Calculations on a surface Ru atom (bonded to 9 Ru, and to N of the adsorbate; 1.1 Å below the adsorbate-free surface's top heavy atom; one of 2 alike) beside intact adsorbed Mo(NMe2)4 on (0001) face of ruthenium with 25% of its hcp hollows filled by oxygen in a 2×2 superstructure (coverage 0.99 per nm²) with PBEsol ΔSCF on r2SCAN+rVV10 geometries (remark: its lab check passed, but had no case like this; partly dissociated, with a bond stretched by over 18%) yield a Ru 3d5/2 core-level binding energy relative to EF (calibrated against one experimental peak) of 279.73 eV and a Ru 3d5/2 binding energy shift relative to the substrate peak of -0.27 eV.

Calculations on a surface Ru atom (bonded to 6 Al and 4 Ru, and to 2 C and Ru of the adsorbate; 0.3 Å above the adsorbate-free surface's top heavy atom) beside reacted RuCp2 (split into C10H9Ru (on Al and Ru) and H (on Ru)) on bare RuAl (110) substrate (coverage 1.00 per nm²) with RPBE ΔSCF on r2SCAN+rVV10 geometries (remark: its lab check passed, but had no case like this; its calibration, in a metal, may not carry over; other products may be lower) yield a Ru 3d5/2 core-level binding energy relative to EF (calibrated against one experimental peak) of 279.14 eV.